First-principles data

| Formula | Symmetry | System | Method | Remark | Substitution energy [eV] |
|---|---|---|---|---|---|
| MgCuSb | Pnma | tin on the antimony site (Sn(Sb)), 1 in 16 | r²SCAN+D3(BJ)-ATM+SOC | doubtful: it includes the strain energy of another functional's geometry | 0.4 |
| As5P | Aem2 | selenium on the phosphorus site (Se(P)), 1 in 6 | MACE-MPA-0+D3(BJ) (machine-learned potential) | - | -0.1 |
| SnGeSeTe | Cm | P substituting for Se, 1 in 9 | DFT (PBEsol) | doubtful | 0.8 |
| Heusler ZrRu2Sn | - | silicon on the tin site (Si(Sn)), 1 in 8 | SevenNet-l3i5 (machine-learned potential) | - | 0.0 |
| In3BAs2Sb2 | P1 | iron on the indium site (Fe(In)) (site 1 of 3), 1 in 12 | DFT (PBEsol) | - | 1.3 |
| RuAsO4 | I4_1md | nitrogen on the oxygen site (N(O)) (next to 2 As and 1 Ru), 1 in 16 | OFR2 | doubtful: it includes the strain energy of another functional's geometry | 2.3 |
| Cu2GeS3 | Fdd2 | selenium on the sulfur site (Se(S)) (site 1 of 3), 1 in 12 | r2SCAN meta-GGA | - | 0.4 |
| lonsdaleite Ge | - | nickel substitutional (Ni(Ge)), 1 in 48 | r²SCAN+rVV10 | doubtful | 1.2 |
| orthorhombic LaTaO4 | - | antimony on the tantalum site (Sb(Ta)), 1 in 4 | HSE06 hybrid DFT | - | 5.6 |
| CuGe2As3 | Cc | Al substituting for Ge (site 1 of 2), 1 in 12 | DFT-LDA | doubtful: it includes the strain energy of another functional's geometry | -0.8 |
| Mg2La | P6_3/mmc | cadmium on the magnesium site (Cd(Mg)) (site 1 of 2), 1 in 24 | HSE06 hybrid DFT | - | -0.4 |
| TiMoC | R3m | Ta substituting for Mo (site 2 of 2), 1 in 8 | r2SCAN meta-GGA | - | -0.4 |
| Pt3In | C2/m | tin on the indium site (Sn(In)), 1 in 8 | DFT (PBEsol) | - | 0.1 |
| ordered Cd0.6Zn0.4S0.4Se0.6 | Cm | iodine on the selenium site (I(Se)) (next to 1 Cd and 3 Zn), 1 in 9 | r2SCAN meta-GGA | - | 1.6 |
| Pb3Sn2HgTe6 | Pm | bismuth on the lead site (Bi(Pb)) (site 2 of 3), 1 in 6 | r²SCAN+rVV10 | - | 0.5 |
| ZrV2 | P63/mmc | Mo substituting for V (site 2 of 2), 1 in 24 | HSE06 hybrid DFT | - | -1.1 |
| Ti4C2GeSn | P-6m2 | Zn substituting for Sn, 1 in 4 | r2SCAN meta-GGA | - | -0.1 |
| LiSr2SiO4F | P2_1/m | platinum on the lithium site (Pt(Li)), 1 in 4 | HSE06 hybrid DFT | - | 6.0 |
| ordered In0.625Ga0.375P0.5As0.5 | R3m | silicon on the phosphorus site (Si(P)) (site 3 of 4), 1 in 12 | DFT (PBEsol) | doubtful: it relaxed to a cell whose proportions differ from the given one's by over 8% | 1.6 |
| Mg4Au3Ga | P4/mmm | silicon on the gallium site (Si(Ga)), 1 in 4 | PET-OMAD-S (machine-learned potential) | - | 0.5 |
| UFe2P2 | I4/mmm | niobium on the uranium site (Nb(U)), 1 in 5 | r2SCAN meta-GGA | doubtful: it includes the strain energy of another functional's geometry | 0.7 |
| ZrPt6Sn | P4/mmm | hafnium on the zirconium site (Hf(Zr)), 1 in 4 | DFT (PBEsol) | - | -0.1 |
| SnSb2Te4 | R-3m | Hg substituting for Sb, 1 in 8 | rVV10 | - | 0.4 |
| Cu2HgSiS2Se2 | C2 | vanadium on the silicon site, 1 in 4 | DFT-LDA | doubtful: it includes the strain energy of another functional's geometry | 0.1 |
| RbLaTl2Br6 | R3 | cesium on the rubidium site (Cs(Rb)), 1 in 4 | DFT (PBEsol) | - | -0.1 |
| Zr5In | P-62m | molybdenum on the zirconium site (Mo(Zr)) (next to 2 In and 10 Zr), 1 in 30 | mBEEF | doubtful: it includes the strain energy of another functional's geometry | 0.9 |
| SrCa2As2 | P-3m1 | bismuth on the calcium site (Bi(Ca)), 1 in 12 | vdW-DF-cx | doubtful: it includes the strain energy of another functional's geometry | 2.5 |
| ordered In0.25Ga0.75N | Pmm2 | carbon on the nitrogen site (C(N)) (next to 2 Ga and 2 In), 1 in 16 | r²SCAN+D4 | - | 3.3 |
| Ga2Te5 | I4/m | vanadium on the gallium site, 1 in 8 | PET-OMat-S (machine-learned potential) | - | 1.1 |
| Cu3PSe4 | Pmn21 | Te substituting for Cu (site 2 of 2), 1 in 12 | r2SCAN meta-GGA | - | 2.4 |
| ZrTe3 | P21/m | Ti substituting for Zr, 1 in 8 | r²SCAN+D3(BJ)+SOC | doubtful: it includes the strain energy of another functional's geometry | 1.1 |
| Ti4Pt3 | R-3 | manganese on the titanium site (Mn(Ti)) (site 2 of 3), 1 in 16 | DFT (PBEsol) | - | 0.7 |